Calculated properties

bimolecular gas-phase addition step Si₂H₆ + VOCl₃ → V(SiH₃O)(SiH₃)Cl₃; ωB97M-V//ωB97X-D3(BJ); Eckart tunneling correction factor for the highest transition state at 100 °C 1.1; Eckart tunneling correction factor for the highest transition state at 200 °C 1; Eckart tunneling correction factor for the highest transition state at 300 °C 1; Eckart tunneling correction factor for the highest transition state at 400 °C 1
amorphous InGaO_x (In/Ga = 1/5), O atom (bonded to 1 In and 2 Ga; 2.99 Å from the defect) at interstitial H (charge -1; as H on metal; nearest metals Ga at 1.7 Å, In at 1.8 Å, Ga at 2.3 Å, In at 2.8 Å and Ga at 3.6 Å); HSE06 on r²SCAN geometries (remark: such values missed their lab check; a learned potential made the glass; usually not the lowest form at this charge); C_Q (e²qQ/h) of ¹⁷O 5.21 MHz
monoclinic ZrO2 [P21/c], Cl on O's site next to Si on Zr's site, charge 0, spin 1/2, on the O site with 3 Zr at a mean 2.09 Å, about C1 symmetry, nucleus: Zr with 7 O at 2.05 to 2.32 Å, 5.65 Å from the atom with the most spin; HSE (remark: hardly checked against measurements for such a metal; this charge is never the stable one; the orbital term is left out, and may be large; the isotropic part lacks core polarization); anisotropic component (A∥ − A_iso)/2 of the ⁹¹Zr hyperfine tensor 0.41 MHz
aqueous cleavage of the Si-Si bond of SiF-Si at a corner of a ten-atom cage cut from silicon and capped with H, as on a (111) face (a cluster model of silicon) by acid hydrolysis with H3O⁺, 3 further explicit waters, etchant at 1 mol/L, a second alternative to the lowest path found, associative path; PBE0-D3(BJ)/SMD//B3LYP-D4 (remark: this method missed its lab check; a structure keeps a stray imaginary mode; probably too high, as the hydronium must stay beside the bond); ΔG‡ at 25 °C (maximum rise in G from the reactants or any prior minimum) 168.1 kJ mol⁻¹